Calculated properties

According to DFT-r2SCAN, an O atom (bonded to 4 In; 3.52 Å from the defect) at an O vacancy holding two H (charge 0; as two H on metals; the missing O was bonded to 2 In and 2 Zn; nearest metals In at 1.9 Å, In at 2.2 Å, Zn at 2.3 Å, Zn at 2.3 Å and Ga at 3.4 Å) in InGaZnO4 (amorphous, low density, 5.24 g/cm³) (remark: not checked against measurements; a learned potential made the glass; with the core hole its sign may differ) has an O 1s binding energy shift in the initial-state approximation, relative to the O mean in the pristine film of -0.27 eV and a ΔEB(O 1s, initial state) with respect to the same site in the defect-free cell of 0.03 eV.